Computed values

a parallel bilayer of H-WTe2 on SnS2 sliding from AbC AbA to AbC BcB stacking, sites lettered from the bottom, anions in capitals, strained to a common lattice by r2SCAN+rVV10 (remark: not checked against measurements; rough, as the gap is nearly or fully closed) => peak interlayer shear stress (out of AbC BcB stacking) 478 MPa
amorphous oxide of Ga and Zn in the atomic ratio 1:1, O vacancy with one H 3.2 Å away (charge 0; as H on metal; the missing O was bonded to 2 Ga and 1 Zn; the metals nearest to the vacant site are Ga at 1.6 Å, Zn at 1.7 Å, Zn at 2.6 Å, Ga at 3.1 Å and Ga at 3.2 Å) by LAK on r2SCAN geometries (remark: not checked against measurements; a learned potential made the glass; this form is never the stable one in HSE06) => root-mean-square width of the entire electron spin resonance spectrum arising from indium, gallium and hydrogen hyperfine interactions 80.5 mT, rms width of the whole ESR spectrum from In, Ga and H hyperfine coupling with the dominant nucleus omitted 2.1 mT, fractional spin participation ratio in a supercell of approximately 160 atoms 0.038
ordered Mg0.125Zn0.875Se in F-43m, Pd_{Zn} defect, an ordered alloy, on the 4b site with 4 Se neighbours at a mean 2.47 Å, in the growth that favours it most, with chemical potentials relative to the elements of -0.17 eV for Pd and -1.09 eV for Zn by r2SCAN with HSE06 band edges (remark: not checked against measurements) => defect formation energy ΔHD,q (q = +1, EF = EV) 1.00 eV, defect formation energy ΔHD,q (q = 0, EF = EV) 1.59 eV, defect formation energy ΔHD,q (q = -1, EF = EV) 3.06 eV, defect formation energy ΔHD,q (q = -2, EF = EV) 5.58 eV, formation energy with the Fermi level at midgap 1.59 eV
monoclinic hafnium oxide, W_{i} defect, net spin 0 μB at charge 0 and 1 μB at charge -1 by HISS (remark: the spin is unsure; a lower electronic state was found; from an extrapolated curve; such barriers missed their lab check, and real ones can be far lower) => Marcus activation energy for electron capture by the defect in charge state 0 0.07 eV